With r2SCAN, we obtain for tetragonal NdVSbO [P4/nmm, No. 129] (remark: 4f moments left out) a site magnetic moment (max.) of 1.89 Bohr magnetons, a magnetic polarization J of 0.00 T and an energy advantage of parallel spin alignment over the best alternative arrangement of -114.7 meV per magnetic atom. With r2SCAN, we obtain for tetragonal Co3Si5 [I4/m, No. 87] a D_calc of 5.54 g/cc, an energy above the lowest-energy combination of other phases of 21 meV/atom, a cohesive energy of the solid of 5.09 eV/atom and a total DOS at the Fermi energy of 0.23 per eV per atom.